DFT results

A Rh_C center in 4H-carborundum (4H polytype, quasicubic carbon site, +1 charge state) was studied in PBEsol (partly with r2SCAN force constants) + T-matrix (remark: not checked against measurements; the defect's scattering is probably a little low; a weak resonance can come from the cell's size; from a small supercell, whose images affect the defect strongly), where its phonon frequency at the scattering resonance equals 2.4 THz.